Within transition-state theory on RPBE, a single Cr adatom at an A step (with a square microfacet) of Ni(111) (remark: the same calculation in r2SCAN+rVV10 missed its lab check on barriers; the prefactor is assumed, and may be tenfold off) is found to have a step-down rate per path via exchange with a step-edge atom at 25 °C of 1300 s⁻¹, a step-down rate per path via exchange with a step-edge atom at 100 °C of 87000 s⁻¹, a step-down rate per path via exchange with a step-edge atom at 250 °C of 1e+07 s⁻¹ and a step-down rate per path via exchange with a step-edge atom at 400 °C of 1.5e+08 s⁻¹.
Within transition-state theory on RPBE with r²SCAN+rVV10's prefactor, a single Bi adatom at a close-packed step of Pt(100) (remark: the same calculation in r2SCAN+rVV10 missed its lab check on barriers; the prefactor is assumed, and may be tenfold off) is found to have a step-down rate per path via exchange with a step-edge atom at 25 °C of 1.8e-09 s⁻¹, a step-down rate per path via exchange with a step-edge atom at 100 °C of 3e-05 s⁻¹, a step-down rate per path via exchange with a step-edge atom at 250 °C of 1.9 s⁻¹ and a step-down rate per path via exchange with a step-edge atom at 400 °C of 900 s⁻¹.